Calculated properties

## cubic CaIrP [No. 198], Au on the Ir site, 1-in-8 replacement
r2SCAN meta-GGA results
lattice constant a: 6.206 Å
mean distance from the doped site to its 3 nearest neighbours: 2.396 Å
change in volume per atom: 1.105 %

## BaCo2Si2 [I4/mmm]
r2SCAN meta-GGA results
lattice constant a: 3.900 Å
lattice constant c: 12.28 Å
density: 5.536 g/cm³
mean distance to the nearest neighbour: 2.462 Å
shortest distance between two atoms: 2.227 Å

## D022 TaAl3, Mg on the Al site (site 1 of 2), 1-in-27 replacement
r2SCAN meta-GGA results
lattice constant a: 3.847 Å
lattice constant c: 8.516 Å
mean distance from the doped site to its 12 nearest neighbours: 2.838 Å
change in volume per atom: 0.719 %

## CrMoF6 [R-3], V substituting for Mo, 1 in 4
HSE06 hybrid DFT results
lattice constant a: 5.194 Å
lattice constant c: 13.62 Å
mean distance from the doped site to its 6 nearest neighbours: 1.951 Å
change in volume per atom: -1.186 %

## orthorhombic WTiMo2Se8 [No. 25]
r2SCAN+rVV10 results
lattice constant a: 3.335 Å
lattice constant b: 12.95 Å
lattice constant c: 5.813 Å

## trigonal NbMoSe3Te [No. 164]
r2SCAN+rVV10 results
lattice constant a: 3.437 Å
lattice constant c: 26.63 Å

## PtNi3Al4 [I4/mmm], Cd substituting for Al, 1 in 16
r2SCAN meta-GGA results
lattice constant a: 4.116 Å
lattice constant c: 11.95 Å
mean distance from the doped site to its 14 nearest neighbours: 2.779 Å
change in volume per atom: 1.560 %

## tetragonal Hf2Ga2Al [No. 127], Ti on the Hf site, 1-in-16 replacement
r2SCAN meta-GGA results
lattice constant a: 6.635 Å
lattice constant c: 3.998 Å
mean distance from the doped site to its 15 nearest neighbours: 3.089 Å
change in volume per atom: -0.517 %

## Hf5S6Se4 [C2/m]
r2SCAN+D3(BJ) results
lattice constant a: 13.65 Å
lattice constant b: 3.683 Å
lattice constant c: 14.16 Å

## NbSn4S8Se2 [P-3m1]
r2SCAN+D3(BJ) results
lattice constant a: 3.639 Å
lattice constant c: 29.93 Å

## hexagonal Hf6GaSb2 [No. 189]
r2SCAN meta-GGA results
lattice constant a: 7.509 Å
lattice constant c: 3.888 Å

## Mg5ZnGa2 [P63/mmc], In substituting for Zn, 1 in 6
r2SCAN meta-GGA results
lattice constant a: 4.634 Å
lattice constant c: 17.70 Å
mean distance from the doped site to its 5 nearest neighbours: 2.785 Å
change in volume per atom: 1.591 %